First-principles data

[r²SCAN] Pd7In in I4/mmm: cell volume per atom = 15.4 Å³ per atom
[r²SCAN+SOC] ordered GeAs0.25P0.75 in I4mm, under 3 GPa: cell volume per atom = 17.8 Å³ per atom